Simulation summary

DFT (r2SCAN) gives RhV (Cmmm, #65) (biaxially strained by -3% in the (001) plane, cell otherwise fixed) a density of states within about 0.2 eV of the Fermi level of 0.522 states/eV per atom, a mean Fermi velocity of 3.304 10⁵ m/s, an energy relative to the unstrained cell of 50.73 meV/atom and a mean in-plane stress, positive in tension of -21.39 GPa. rev-vdW-DF2 gives S$_4$TiW (Cm, #8) a volume of 18.2 Å³/atom. DFT (PBEsol) predicts that FeIS$_2$ (C2/m, #12) (ε$_{biax}$ = +1.5% in the (001) plane) has a density of states within about 0.4 eV of the Fermi level of 0.840 states/eV per atom, a largest spin moment on one atom of 0.465 μB, an energy relative to the unstrained cell of 4.271 meV/atom and a mean in-plane stress, positive in tension of 2.403 GPa. OFR2 predicts that AlLaZn$_3$ (I4mm, #107) (at 2 GPa) has a density of states within about 0.2 eV of the Fermi level of 0.422 states/eV per atom.